| Crystal | Space group | Case | Theory | Result |
|---|---|---|---|---|
| rhombohedral Ge1 Sn1 | R3m | ε_biax = +1% in the (0001) plane | PET-MAD-S 1.6 (machine-learned potential) | strain energy per atom 1.728 meV/atom; mean biaxial stress (tension positive) 0.918 GPa |
| tetragonal Al2 La3 O9 Ti1 | P4/mmm | +2% uniaxial strain parallel to [110] | PET-OMat-S (machine-learned potential) | strain energy per atom 3.791 meV/atom; uniaxial stress σ (positive in tension) 5.219 GPa |